Simulation summary

(101̄0) Sc₃Si₂Zn₄ surface (space group P6̄2m, hexagonal), 5.6 Å thin film / LDA / average DOS within approximately ±0.2 eV of the Fermi level 0.500 states/eV per atom
scheelite-type KO₄Re, neutral K vacancy, simulation box of 24 atoms / optB86b-vdW / net μ_spin per cell 1 μ_B / maximum local spin moment 0.115 μ_B
Cl₂F₂PdRb₂ (space group Cmmm, orthorhombic), neutral Pd self-interstitial, simulation box of 28 atoms / r2SCAN (remark: doubtful: the moment doesn't fit the electron count, so bands are partly filled on this k-mesh) / net μ_spin per cell 0.667 μ_B / maximum local spin moment 0.320 μ_B
V7W6 (space group R-3m), (10-11) surface, 8.4 Å film / SG4 / average DOS within approximately ±0.2 eV of the Fermi level 1.192 states/eV per atom
Rh₄Sr₃Zn₂ (space group C2/m, monoclinic) / rev-vdW-DF2 / average DOS within approximately ±0.2 eV of the Fermi level 0.873 states/eV per atom
Ag₂MgS₄Si (space group I4̄2m, tetragonal) / r2SCAN / CBM effective mass 0.25 mₑ
fluorite-type PtSn₂, Pb substituting for Sn, site fraction 1/16 / OFR2 / average DOS within approximately ±0.4 eV of the Fermi level 0.361 states/eV per atom
InIr₂Sc (space group P4/mmm, tetragonal), neutral Ir vacancy, simulation box of 32 atoms / vdW-DF-cx / average DOS within approximately ±0.4 eV of the Fermi level 0.298 states/eV per atom
GdCu4In (space group F-43m), neutral Cu-on-In antisite, 24-atom cell / BEEF-vdW (remark: doubtful) / net μ_spin per cell 28.69 μ_B / maximum local spin moment 6.787 μ_B
Ru₂VZn (space group P4/mmm, tetragonal) / PET-MAD-S 1.6 (machine-learned potential) / bulk modulus B 194 GPa
FePdNi4 (space group C2/m), (100) surface, 15.1 Å film / r2SCAN / work function Φ 4.4 eV
Ga5As2Sb3 (space group I-4m2), (100) surface, 6.3 Å film / PBEsol (remark: doubtful) / work function Φ 4.7 eV
Ca₄Sn₂Zn (space group R3̄m, rhombohedral), neutral H at an interstitial site, simulation box of 28 atoms / r2SCAN / maximum atomic displacement in the host lattice 0.350 Å
Ca₆OSn₂ (space group Fm3̄m, cubic) / r2SCAN (remark: doubtful) / directional harmonic mean hole mass ⟨1/mh*⟩⁻¹ 0.588 mₑ
B₄C₄Li₃Na (space group P6̄m2, hexagonal) / r2SCAN / average DOS within approximately ±0.4 eV of the Fermi level 0.032 states/eV per atom / arithmetic mean of the Voigt and Reuss shear moduli 116.2 GPa / polycrystalline Young's modulus (Hill) 278.3 GPa / elastic modulus C11 610.4 GPa / elastic modulus C12 83.80 GPa / elastic modulus C13 -4.71 GPa
InNdPt (space group P6̄2m, hexagonal) / PBEsol / cell volume per atom 22 A^3/atom
(101) BiO₂Sc₂ surface (space group I4/mmm, tetragonal), 7.0 Å thin film / MACE-MPA-0 (machine-learned potential) / surface formation energy 0.6 J m⁻²
Rb2In2SeS3 (space group Pm) / HSE06 / CBM effective mass 0.20 mₑ
GaInSe₂ (space group P6̄m2, hexagonal), Br substituting for Se (site 2 of 4), site fraction 1/24 / r2SCAN+D3(BJ) / a 3.908 Å / average distance from the dopant site to its 3 nearest neighbors 2.696 Å / lattice volume change on a per-atom basis 0.908 %
Cl₆CrTi, sheet / LDA / net spin moment 0.5 μB/atom
Sc3Rh2Ag (space group P4/mmm) / PET-OMat-S (machine-learned potential) / bulk modulus B 108 GPa
β-W, substitutional Hf atom (12-fold site), site fraction 1/32 / PBEsol / average DOS within approximately ±0.4 eV of the Fermi level 0.474 states/eV per atom
(112̄0) AlCu₄Ni₂ surface (space group R3m, rhombohedral), 6.4 Å thin film / r2SCAN / net spin moment 0.2 μB/atom
Br₅CsInRb (space group Pmmm, orthorhombic) / PBEsol (remark: doubtful) / directional harmonic mean hole mass ⟨1/mh*⟩⁻¹ 1.081 mₑ
(101̄0) hcp Sn surface, 11.7 Å thin film / PBEsol (remark: doubtful) / average DOS within approximately ±0.2 eV of the Fermi level 0.517 states/eV per atom
InPd₃ (space group Pm3̄m, cubic) / r2SCAN / a 3.999 Å / density 11.27 g/cc / average nearest-neighbour interatomic distance 2.828 Å / minimum nearest-neighbour distance 2.828 Å
D019 InNi₃, As substituting for In, site fraction 1/6 / r2SCAN (remark: doubtful: the average over energy may be far from the value at the Fermi level itself, and can even change the other way) / average DOS within approximately ±0.4 eV of the Fermi level 0.850 states/eV per atom
D019 Ir₃W (space group P6₃/mmc, hexagonal), Fe substituting for W, site fraction 1/6 / LDA (remark: doubtful: it includes the strain energy of another functional's geometry) / energy of substitution 1.2 eV
AgCuGe₂La (space group I4̄m2, tetragonal), neutral Ag on the Cu site, simulation box of 25 atoms / PBEsol / average DOS within approximately ±0.4 eV of the Fermi level 0.274 states/eV per atom
Ga₅LaNi₂ (space group Immm, orthorhombic) / PBEsol+DMFT / largest persistent d-electron local moment in the paramagnet 0.028 μ_B / maximum short-time (τ = 0) d-shell moment 0.973 μ_B / mass enhancement factor 1.088
AlCu₃Nb₂ (space group P6₃/mmc, hexagonal) / PET-OMat-S (machine-learned potential) / bulk modulus B 162 GPa
GdTe3 (space group Cmcm) / rVV10 / net spin moment 1.7 μB/atom